{"formula": "ordered Ga1.5Al0.5NSb", "sg": "Cm", "xc": "r2SCAN+D3(BJ)+SOC", "remark": "doubtful: it includes the strain energy of another functional's geometry", "energy of formation [eV/atom]": -0.31}
{"formula": "BaZn2Sn", "sg": "R-3m", "xc": "HSE06", "energy of formation [eV/atom]": -0.27}
{"formula": "WTaSi2C4", "sg": "P3m1", "xc": "AM05", "energy of formation [eV/atom]": 0.15}
{"formula": "Zn3LaSi", "sg": "I4mm", "xc": "r2SCAN", "energy of formation [eV/atom]": -0.50}
{"formula": "CdSrO2", "sg": "P4/mmm", "xc": "MACE-MPA-0 (machine-learned potential)", "energy of formation [eV/atom]": -1.98}
{"formula": "InZr5", "sg": "P-62m", "xc": "HSE06", "energy of formation [eV/atom]": -0.13}
{"formula": "PdNiPt4Fe6", "sg": "I4/mmm", "xc": "LDA", "remark": "doubtful: it includes the strain energy of another functional's geometry", "energy of formation [eV/atom]": -0.04}
{"formula": "ordered ScHf0.5Zr0.5NO2", "sg": "C2", "xc": "MS1", "remark": "doubtful: it includes the strain energy of another functional's geometry", "energy of formation [eV/atom]": -2.81}